With r2SCAN meta-GGA, we obtain for platinum telluride (Pt2Te) (space group P63/mmc, no. 194) a computed bandgap of 0.0 eV.
Calculations on TiPd2Al3 (space group P-3m1) with r2SCAN meta-GGA yield an E_form of -0.7 eV atom⁻¹.
Calculations on BaCa(CO3)2 (space group P21/m) with HSE06 hybrid DFT yield a computed smallest direct gap of 6.76 eV.
Calculations on the (112) surface plane of titanium antimonide (TiSb2) (space group I4/mcm, no. 140) with r2SCAN meta-GGA yield a surface energy γ of 0.8 J/m².